DFT results

Within PBEsol, La3FeInS7 [#173] (remark: not the ground state) is found to have a largest spin moment on one atom of 3.216 μB. B6Sb [#166] (in the unit cell of B6As) was studied in PBEsol, where its lowest optical phonon at the zone centre (negative if imaginary) equals 145.1 cm⁻¹, its mean electronic relative permittivity equals 8.229, its long-wavelength refractive index (mean over directions) equals 2.869 and its birefringence (extraordinary less ordinary index) equals 0.135. La2Zr2O7 (lanthanum zirconate) [#227] was studied in PBEsol, where its mean electron effective mass equals 0.97 m_e. Within r2SCAN, Mn3FeGe2F12 [#5] (in the unit cell of Mn3FeSn2F12) is found to have a net magnetic moment of 1.06 μB/atom. Within HSE06+BSE, AlVO4 (aluminum vanadate) [#63] is found to have a binding energy of the lowest direct exciton of 1.573 eV, an energy of the lowest bright exciton of 3.361 eV and a refractive index at 589 nm with excitons of 2.046. VO (vanadium monoxide) [#129] was studied in PBEsol+U, where its density of states within about 0.2 eV of the Fermi level equals 0.655 states/eV per atom and its mean Fermi velocity equals 3.900 10⁵ m/s. SrHfSn2O6 [#216] was studied in r²SCAN+rVV10 (remark: doubtful), where its mean electron effective mass equals 0.36 m_e. β-germanium nitride [#176] was studied in r2SCAN, where its mean electron effective mass equals 0.25 m_e.